Calculated properties

[PBEsol] PbFCl-type NdSF: lattice parameter a = 3.891 Å, unit cell dimension c = 6.799 Å, calculated density = 6.302 g/cc, mean nearest-neighbour distance = 2.609 Å, Nd–neighbour distance averaged over the 4 closest atoms = 2.497 Å; vs experiment: a = 3.93 Å (PbFCl type, X-ray powder diffraction), density 6.1 g/cm³ (tetragonal PbFCl type, 298 K, directly measured, not X-ray)
[r2SCAN] trigonal La3 S1 Sb2 [P-3m1, #164]: lattice parameter a = 4.490 Å, unit cell dimension c = 10.93 Å
[LDA] TaSn2S4Se2 [Cm], sheet, 2 layers (remark: doubtful): WF = 5.65 eV
[PBEsol] trigonal Ba3 Nb1 O9 Sc2 [P-3m1, #164], neutral Ba vacancy defect (site 1 of 2), 30-atom cell: density of states within about 0.4 eV of the Fermi energy = 0.710 states/eV per atom
[r2SCAN+D4] orthorhombic Al1 Ga1 O5 Si1 [Cmc21, #36]: hole effective mass (harmonic mean over directions) = 1.911 m₀
[rev-vdW-DF2] monoclinic Al3 Ga2 In2 N7 [Cm, #8], Ge replacing Al (site 3 of 3), 1 in 6 (remark: doubtful: it includes the strain energy of another functional's geometry): ΔE_sub = 3.80 eV
[r2SCAN+SOC] (1 0 0)-oriented orthorhombic Al1 La2 Ru2 surface [Immm, #71], 4.0 Å film: density of states within about 0.2 eV of the Fermi energy = 0.724 states/eV per atom
[r2SCAN] galena (PbS) [Fm-3m], Mo substituting for Pb, 1 in 16 (remark: doubtful: the moment doesn't fit the electron count, so bands are partly filled on this k-mesh): net magnetic moment of the simulation cell (spin only) = 3.557 μ_B, largest single-site spin moment (m_max) = 2.558 μ_B
[PBEsol+DMFT] scheelite calcium tungsten oxide, Ru replacing Ca, 25% Ru: highest long-lived on-site d-electron moment in the paramagnetic (PM) phase = 3.703 μ_B, maximum short-time (τ = 0) d-shell moment = 3.743 μ_B
[r2SCAN] UPS [P4/nmm], neutral U vacancy, 24-atom cell, from the pure elements (remark: doubtful: it includes the strain energy of another functional's geometry): defect formation enthalpy ΔH_f = 3.62 eV
[HSE06] orthorhombic S1 Se2 Te1 Zn4 [Amm2, #38], neutral Zn vacancy defect (next to 2 Se and 2 Te), 32-atom cell: calculated width of the largest electronic gap close to E_F = 1.242 eV
[LDA] Ni3B [Cmcm], Zn substituting for Ni (14-fold site), 1 in 18 (remark: doubtful: it includes the strain energy of another functional's geometry): ΔE_sub = 0.10 eV
[DD-RSH-CAM] tetragonal Po3 Ra1 [P4/mbm, #127]: calculated width of the largest electronic gap close to E_F = 1.112 eV, calculated gap between the highest occupied and lowest unoccupied levels = 1.112 eV
[HSE06] LaRhAsF [P4/nmm]: calculated bandgap energy = 0.00 eV
[optB88-vdW] Hf1 S2 Se4 Sn2, sheet: electron affinity = 5.69 eV
[PBEsol] tetragonal Mo2 Nb1 Ti1 [P4/mmm, #123]: density of states within about 0.4 eV of the Fermi energy = 1.132 states/eV per atom
[vdW-DF-C09] ZrNbV4 [F-43m], Mn substituting for V, 1 in 16: density of states within about 0.4 eV of the Fermi energy = 1.410 states/eV per atom
[r2SCAN] SrB6 [Pm-3m]: formation energy per atom = -0.53 eV atom⁻¹; vs experiment: formation enthalpy -50.4 kcal/mol, or -0.312 eV/atom (298 K)
[PET-OMat-S (machine-learned potential)] monoclinic ordered Mg0.625Zn0.375O [P2/m, #10], Ca replacing Mg (site 2 of 3), 1 in 10: ΔE_sub = 0.14 eV
[BEEF-vdW] (11-20)-oriented rhombohedral C2 N1 Ta4 surface [R-3m, #166], 4.7 Å film: WF = 3.95 eV
[PET-OMat-S (machine-learned potential)] tetragonal ordered Hf0.6Ti0.4N [I4/mmm, #139], Pb replacing Hf (site 2 of 2), 1 in 15: ΔE_sub = 7.61 eV
[HSE06] triclinic As2 Bi1 S4 [P1, #1], Te replacing As (site 4 of 4), 1 in 8: calculated width of the largest electronic gap close to E_F = 0.916 eV, calculated gap between the highest occupied and lowest unoccupied levels = 0.815 eV, net magnetic moment of the simulation cell (spin only) = 1 μ_B, largest single-site spin moment (m_max) = 0.420 μ_B
[HSE06] orthorhombic In1 Ni5 [Cmmm, #65] (remark: doubtful: it includes the strain energy of another functional's geometry): formation energy per atom = -0.06 eV atom⁻¹
[HSE06] triclinic Al8 Ir1 Rh2 [P1, #1]: density of states within about 0.4 eV of the Fermi energy = 0.266 states/eV per atom